{"formula": "Rh-for-Pd substitution in amorphous Pd80Si20", "case": "arithmetic mean over sites", "xc": "PBEsol on r2SCAN geometries", "remark": "not checked against measurements; a learned potential made the glass; some hops don't start from their lowest state; some hops differ from the host atom's; only 2 sites gave a value; sites were chosen for an easy hop of the host's atom", "E_bind to an adjacent Pd vacancy (> 0 for attraction) [eV]": -0.11}